Simulation summary

According to rev-vdW-DF2, the reaction RhCp(CO)2* → RhCp(CO)* + CO* on Rh(211) precovered with 11.2 H per nm² (in-plane cell area 1.78 nm²) (remark: this method missed its lab check on clean surfaces' barriers; an adsorbate's ring lies on the surface, and has nearly left its metal) has an activation barrier from the adsorbed reactant of 0.22 eV. At the optB88-vdW//rev-vdW-DF2 level, the reaction Ir(CH2CHCHCH2)(Cp)* → Ir(cyclo[CCHCHCHCH])(CH2CHCHCH2)* + H* on Ir(211) (remark: the same calculation in rev-vdW-DF2 missed its lab check) shows an activation barrier from the adsorbed reactant of 0.35 eV and an energy of the transition state relative to the gas-phase reactant of -3.95 eV. At the rev-vdW-DF2 level, the reaction cyclo[CCCCHCHCH]* → cyclo[CCCCCHCH]* + H* on Si/Ti-terminated Ti5Si3(0001) (remark: this method missed its lab check; the program warned about an electronic state) shows an activation barrier from the adsorbed reactant of 2.37 eV. According to optB88-vdW//rev-vdW-DF2, the elementary step H₂* → 2 H* on the Si-terminated (111) surface of NiSi₂ bearing 9.5 preadsorbed Cl per nm² (in-plane cell area 1.15 nm²) (remark: the same calculation in rev-vdW-DF2 missed its lab check on clean surfaces' barriers; the surface itself rearranges; DFT didn't follow the whole path) has an activation barrier from the adsorbed reactant of 1.10 eV, a reverse activation barrier from the separately adsorbed products of 1.24 eV, an energy of the transition state relative to the gas-phase reactant of 1.03 eV and an energy of the transition state less that on the clean surface, both relative to the gas of 0.26 eV. At the optB88-vdW//rev-vdW-DF2 level, the elementary step Ru(CH₂CHCHCH₂)(CO)₃* → Ru(CO)₃* + CH₂CHCHCH₂* over Ru(0001) in the presence of 7.5 preadsorbed CO species per nm² (in-plane cell area 1.59 nm²) (remark: the same calculation in rev-vdW-DF2 missed its lab check on clean surfaces' barriers; the saddle has no imaginary mode on a rigid slab) shows an activation barrier from the adsorbed reactant of 1.39 eV and an energy of the transition state relative to the gas-phase reactant of -1.45 eV. According to optB88-vdW//rev-vdW-DF2, the surface reaction Mo(NH₂)(CO)₄(ads) → Mo(NH₂)(CO)₃(ads) + CO(ads) on Mo/N-terminated β-Mo₂N(001) (remark: the same calculation in rev-vdW-DF2 missed its lab check; a ligand is bound by another atom than usual; the barrier may be far too high, as the path may not begin at the reactant's lowest pose) has an activation barrier from the adsorbed reactant of 0.50 eV. At the optB88-vdW//rev-vdW-DF2 level, splitting of Hf(NH₃)I* into HfI* + NH₃* on the mixed hafnium/nitrogen-terminated HfN(100) surface (remark: the same calculation in rev-vdW-DF2 missed its lab check; the saddle is mainly another motion than the bond's breaking) shows an activation barrier from the adsorbed reactant of 0.67 eV. At the rev-vdW-DF2 level, the surface reaction AlCl₂I* → AlClI* + Cl* over η2-CuAl(001) (Al/Cu termination, b < c < a setting) (remark: this method missed its lab check; the saddle is mainly another motion than the bond's breaking) shows an activation barrier from the adsorbed reactant of 0.45 eV and an energy of the transition state relative to the gas-phase reactant of -1.85 eV.